CaMgPt4 (F-43m) by r2SCAN meta-GGA → nearest neighbours (Pt–Pt) 2.66 Å, nearest neighbours (Ca–Pt) 3.13 Å, nearest neighbours (Mg–Pt) 3.13 Å